Within GGA-PBE, an O-on-N substitution (O_N) (site 2 of 4) in Zr₈CN₇ (space group No. 2) (on 1 of 14 sublattice sites) is found to have a unit-cell edge length a of 3.265 Å, a unit cell dimension b of 5.650 Å, a lattice parameter c of 10.80 Å, an average bond length at the dopant site (6 nearest neighbors) of 2.373 Å and a per-atom volume change ΔV/V0 of 0.098 %.